{"formula": "tetragonal Ge", "sg": "P4₃2₁2", "xc": "DFT-HSE06", "calculated band gap [eV]": 0.97}
{"formula": "monoclinic Au₄AgIn", "sg": "C2/m", "xc": "HISS+SOC", "calculated band gap [eV]": 0.00}
{"formula": "orthorhombic YNiB₂", "sg": "Amm2", "case": "lattice parameters set to YNiC₂ values", "xc": "DFT-PBEsol", "remark": "without LO-TO splitting", "highest zone-center phonon frequency [cm⁻¹]": 1131}
{"formula": "tetragonal TiTa₂Mn", "sg": "P4/mmm", "xc": "revTPSS", "density of states within about 0.2 eV of the Fermi level [states/eV per atom]": 0.980, "mean Fermi velocity [10⁵ m/s]": 3.991}